First-principles data

polar o-phase (Pca21) Hf0.5Zr0.5O2 (101) film with 8 layers of metal ions and vacuum on both sides, polar c axis, layer-by-layer Hf/Zr ordering, coverage of 2 H2O on each face with 1 H⁺ relocated from the positive to the negative face, both per 37 Å² by one-shot HSE06 on r2SCAN+rVV10 orbitals and geometries (remark: not checked against measurements) → surface energy γ (mean of both faces, relative to the crystal and free H2O at 0 K) 0.2 J/m^2, total energy referenced to the bulk monoclinic (P21/c) crystal and isolated H2O molecules at T = 0 K 132.8 meV per cation, energy of the uncleaved crystal above the bulk monoclinic phase (space group P21/c) 66.1 meV per cation, total adsorption energy E_ads of H2O per cell, referenced to the clean film (negative = exothermic) -7.217 eV